First-principles data

When triclinic C9H12N2O3S (P-1) is calculated with r2SCAN+rVV10, the electron effective mass is 7.60 electron masses.

When orthorhombic La3Pt2Ga3 (Cmcm) is calculated with r2SCAN, the electrons per atom (filled shells, La 5d) is 2.0, the band centre from the Fermi level (filled shells, La 5d) is -2.30 eV, the electrons per atom (filled shells, La 4f) is 0.2, the band centre from the Fermi level (filled shells, La 4f) is -1.74 eV, the electrons per atom (filled shells, Pt 5d) is 8.9 and the band centre from the Fermi level (filled shells, Pt 5d) is -3.44 eV.

When Zr3Fe20B6 (Fm-3m) is calculated with r2SCAN, the mean Bader basin volume (Zr) is 12.7 Å³, the mean Bader basin volume (Fe) is 11.5 Å³ and the mean Bader basin volume (B) is 9.4 Å³.

When tetragonal Ta3Pd7Au2 (I4/mmm) is calculated with r2SCAN, the resistivity times mean free path along worst axis is 44.2 ×10⁻¹⁶ Ω m².

When orthorhombic MgNiAl (Pnma) is calculated with r2SCAN, the interband ε2 (0.5 eV) is 88, the interband ε2 (0.75 eV) is 48, the interband ε2 (1 eV) is 42, the interband ε2 (1.25 eV) is 28, the interband ε2 (1.5 eV) is 22 and the interband ε2 (2 eV) is 17.

We ran r2SCAN on rhombohedral CaGeF6 (R-3) and found that its gap slope with pressure is -4.4 meV/GPa, its theoretical gap slope with log volume is 0.04 eV, its theoretical least direct gap slope with log volume is -1.26 eV and its hydrostatic bulk modulus is 8.8 GPa.

We ran r2SCAN on monoclinic LaGa2Al3 (C2/m) (remark: metallic, and in good metals electrons carry most of the heat) and found that its bulk over shear modulus is 2.92, its longitudinal sound speed is 4.66 km/s, its transverse sound speed is 2.26 km/s, its mean sound speed is 2.54 km/s, its Debye temperature is 278 K and its minimum lattice thermal conductivity is 0.69 W/(m K).

When monoclinic K3Bi2TiTe6 (C2/m) is calculated with r2SCAN+rVV10, the energy above hull is 15 meV/atom, the cohesive energy is 3.14 eV/atom and the density is 5.43 g/cm³.

We ran r2SCAN on cubic ZrFeNi4 (F-43m) and found that its density is 8.42 g/cm³.

We ran r2SCAN+U+rVV10 on monoclinic Fe3(PO4)2·8H2O (C2/m) and found that its electrons per atom (filled shells, Fe 3d) is 6.2, its band centre from the valence band top (filled shells, Fe 3d) is -3.26 eV, its electrons per atom (filled shells, H 1s) is 0.4, its band centre from the valence band top (filled shells, H 1s) is -9.09 eV, its electrons per atom (filled shells, P 3p) is 1.1 and its band centre from the valence band top (filled shells, P 3p) is -6.88 eV.

When rhombohedral NbHTeSe (R3m) is calculated with r2SCAN+rVV10 shifted to the HSE06 gap, the refractive index at 589 nm (across c) is 4.34 and the refractive index at 589 nm (along c) is 3.74.

We ran r2SCAN on CsAg2AlF6 (R-3) and found that its field gradient Vzz (Cs) is 5.81 ×10²¹ V/m², its field gradient's asymmetry (Cs) is 0.00, its quadrupole coupling size (Cs) is 0.482 MHz, its highest NQR line (Cs) is 0.103 MHz, its field gradient Vzz (Ag) is 4.30 ×10²¹ V/m² and its field gradient's asymmetry (Ag) is 0.00.

We ran r2SCAN+rVV10 on orthorhombic CaSn2Se3 (Immm) and found that its hole mass (along b) is 0.079 m_e, its hole mass (along a) is 0.29 m_e and its hole mass (along c) is 0.33 m_e.

We ran r2SCAN on monoclinic AgV3O8 (C2/m) and found that its hole mass (at 2° from c) is 0.67 m_e and its hole mass (at 2° from the normal to the bc plane) is 34 m_e.

When hexagonal SrAuGe (P63/mmc) is calculated with r2SCAN, the field gradient Vzz (Sr) is -2.14 ×10²¹ V/m², the field gradient's asymmetry (Sr) is 0.00, the quadrupole coupling size (Sr) is 15.8 MHz, the highest NQR line (Sr) is 2.63 MHz, the field gradient Vzz (Ge) is -1.73 ×10²¹ V/m² and the field gradient's asymmetry (Ge) is 0.00.

When La3HfAs4 (Cmmm) is calculated with r2SCAN+rVV10, the reflectance (450 nm) is 36 %, the reflectance (550 nm) is 37 %, the reflectance (633 nm) is 36 % and the reflectance (650 nm) is 36 %.